According to DFT-PBEsol, Hf1 O9 Sn3 Zr2 (Cmmm, #65) has an atomic volume of 14.0 Å^3/atom.